ωB97X-D3(BJ) gives gaseous CoCl(OH)⁺ (quintet, cation of: chloro(hydroxo)cobalt) a d(Co–Cl) of 2.026 angstrom, a d(Co–O) of 1.676 angstrom and an angle between the Co–Cl and Co–O bonds of 180 deg.
r2SCAN on HSE06 geometries predicts that a Zr vacancy defect in HfZrO<sub>4</sub> in Pc (polar orthorhombic phase, Hf and Zr in alternate (001) planes, charge -3, spin 1/2, about C1 symmetry, nucleus: O with 1 Hf at 2.12 Å, 1 Zr at 2.13 Å and 1 O at 2.20 Å, with the most spin) (remark: this charge is never the stable one) has a ¹⁷O quadrupolar coupling constant C<sub>Q</sub> of -12.7 MHz and a local spin population from Voronoi analysis of 0.772 electrons.
HSE06 band edges on the r2SCAN+rVV10 line-up gives a tetragonal P4mm KNbO<sub>3</sub>(001) slab between two Ni-terminated NiAl(001) contacts held at the same potential (NbO<sub>2</sub>-terminated film of 17 cation planes, NiAl electrodes (CsCl structure) coherently strained to the film, sharp interfaces, monodomain) (remark: this method missed its lab check; sensitive to the k-mesh; carriers spilled into the film in r2SCAN+rVV10, so barriers and fields reflect a pinned band edge, not the interface) an electron barrier Φ<sub>e</sub> at the interface with negative bound polarization charge of 0.18 eV, an electron SBH at the interface on the head side of the polarization vector of -0.22 eV, a hole barrier Φ<sub>h</sub> at the interface with negative bound polarization charge of 2.73 eV and a Φ<sub>p</sub> (P pointing toward the interface) of 3.13 eV.
r2SCAN+rVV10 gives a slab model of the orthorhombic Pca21 HfO<sub>2</sub> (111) surface (free-standing, 5 cation layers) (polar axis ∥ c, double-sided HCl adsorption at 1 per 45 Å² per face) (remark: not checked against measurements; includes the effect of the field from its faces' net charge) a surface excess energy per unit area relative to the parent crystal and gaseous HCl at 0 K, averaged over both sides of 1.038 J/m^2, a formation energy relative to monoclinic P21/c bulk and gas-phase HCl at 0 K of 335.9 meV per cation and a reaction energy per HCl taken up by the bare film (negative if exothermic) of -2.032 eV.
r2SCAN+rVV10 gives Li-Ta co-doped wurtzite AlN with 12.5% Li and 12.5% Ta on the cation sites (unstressed, disorder represented by a single Al<sub>36</sub>Li<sub>6</sub>Ta<sub>6</sub>N<sub>48</sub> quasirandom cell) (remark: this method missed its lab check; the gap is narrow, which makes responses unsure) an electronic dielectric constant in the basal plane of 5.37 and a high-frequency dielectric constant parallel to the c axis of 6.17.
r2SCAN-D4//PBE0-D3(BJ) predicts that the gas-phase reaction BiH2(iPr) → BiH + C3H8 (remark: not checked against measurements; the products need a change of spin) has a single-step enthalpy barrier at 298 K of 136.9 kJ mol⁻¹.
DFT-r2SCAN gives a Ga atom (bonded to 4 O; 3.92 Å from the defect) at interstitial H (charge -1; as a hydroxyl; nearest metals Ga at 2.5 Å, In at 2.6 Å, Ga at 2.6 Å, In at 2.8 Å and Ga at 2.9 Å) in In-Ga-O in the amorphous phase (In:Ga at. ratio 1:2) (remark: not checked against measurements; a learned potential made the glass; metals trap two of the electrons, and in HSE06 such forms are almost never as stable as charge +1; includes a lasting rearrangement of the glass; without the cell's charged background, about 0.2 eV higher per unit of positive charge; with the core hole its sign may differ) an initial-state ΔBE(Ga 1s) vs. the Ga mean in the defect-free film of -0.15 eV and a Ga 1s BE shift (initial state only, same atom, defective minus pristine) of -0.21 eV.
ωB97M-V//ωB97X-D3(BJ) predicts that the gas-phase dissociation IrCp(PMe3)⁺ → Ir(PMe3)⁺ + Cp (remark: not checked against measurements) has a D(0 K) of 4.00 eV.
r2SCAN with half a core hole predicts that an O atom (neighbours Zn at 1.94 Å (which has 5 O), In at 2.04 Å (6 O), In at 2.05 Å (5 O); 3.16 Å from the defect) at an O vacancy (charge 0; the missing O was bonded to 3 In and 1 Zn; nearest metals In at 1.9 Å, In at 2.0 Å, In at 2.4 Å, Zn at 2.7 Å and Ga at 3.6 Å) in amorphous mixed oxide of indium, gallium and zinc in the atomic proportions 4:1:1 (broadening of 1 eV, energy axis shifted so the ZnO peak matches experiment) (remark: not checked against measurements; a learned potential made the glass; it may ionize in a larger cell) has an O K-edge σ<sub>abs</sub> at peak 1 of 5 of 0.83 Mb, a σ<sub>abs</sub> at O K-edge peak 2 of 5 of 0.83 Mb, a σ<sub>peak</sub> (O K-edge XAS, peak 3 of 5) of 0.76 Mb, a photoabsorption cross-section σ at O K-edge peak 4 of 5 of 0.72 Mb and a photoabsorption cross-section σ at O K-edge peak 5 of 5 of 0.73 Mb.
r2SCAN ΔSCF on r2SCAN+rVV10 geometries predicts that a surface O atom (bonded to H and Si, and to Zr of the adsorbate; level with the adsorbate-free surface's top heavy atom) beside reacted Zr(NMe2)4 (turned into C8H26N4Zr (with H2 from the slab, on O)) on (101) surface of α-cristobalite SiO<sub>2</sub> with a single-silanol density of 4.9 nm⁻² (adsorption density 0.61 nm⁻²) (remark: its lab check passed, but had no case like this; other products may be lower) has an O 1s binding energy (referenced to the vacuum level of the adsorbate-free surface, calibrated to one measured line) of 539.28 eV, an O 1s binding energy shift relative to the substrate peak of 1.30 eV, an O 1s CLS in the initial-state approximation, relative to the substrate peak of 1.17 eV and an O 1s core-level shift from the substrate line (final-state part only) of 0.13 eV.
transition-state theory on rev-vdW-DF2//r2SCAN+rVV10 predicts that the reaction Ru(EtCp)2 → Ru(EtCp)* + EtCp* (Ru(EtCp)2 = bis(ethylcyclopentadienyl)ruthenium) at a full inhibitor layer of bis(dimethylamino)dimethylsilane (bound by SiMe2(NMe2)2 → SiC6H17N2* + ½ H2; 2.0 per nm²) on clean Mo(110) (supercell area 1.54 nm², p<sub>gas</sub> = 10 Pa) (remark: not checked against measurements; from a constrained structure, not a true saddle; the inhibitors move aside, over an unknown barrier; the product can fall back, so it assumes a further step that takes 1 s; with estimated vibrations) has a log10 of the net turnover frequency in s⁻¹ at 150 °C, neglecting competing reactions of -10.4, a log10 of the net turnover frequency in s⁻¹ at 250 °C, neglecting competing reactions of -11.2 and a log10 of the net turnover frequency in s⁻¹ at 350 °C, neglecting competing reactions of -11.6.
CCSD(T)//PBE0-D3(BJ) gives the gas-phase reaction MoO2I2 + SiH4 → MoO2HI + SiH3I (remark: not checked against measurements) a ΔH(298 K) of reaction of 66.9 kJ mol⁻¹.
PBE0-D3(BJ)/SMD//B3LYP-D4 gives the aqueous cleavage of the Si-N bond of Si(OSiH3)3-NHSiH3 (a cluster model of silicon oxynitride) by HF2⁻ (3 further explicit waters, etchant at 1 mol/L, associative path) (remark: this method missed its lab check; the change with temperature is unreliable; ωB97M-V's Si-N barriers are far below those from measured etch rates) a log₁₀(k<sub>TST</sub>/s⁻¹) per bond (80 °C, [etchant] = 1 M) of 3.1.
DFT-r2SCAN predicts that ZnO in P6<sub>3</sub>mc (WZ, (10-10)[-12-10] shear loading, other σ<sub>ij</sub> = 0) has a minimum acoustic wave modulus ρv_min² (21% shear strain) of 11.4 GPa.
B2GP-PLYP-D3(BJ)//ωB97X-D3(BJ) predicts that the gas-phase dissociative electron attachment e⁻ + SiH(OEt) → Si(OEt) + H⁻ (remark: not checked against measurements) has a thermochemical reaction threshold ΔE(0 K) of 2.57 eV.
ωB97M-V//ωB97X-D3(BJ) predicts that the gas-phase dissociation 1,2,4,5-C6H2F4 → C6H2F3 (SMILES Fc1[c]cc(F)c(F)c1) + F (parent molecule: 1,2,4,5-tetrafluorobenzene) (remark: not checked against measurements) has a bond dissociation energy (BDE) at 0 K of 5.41 eV.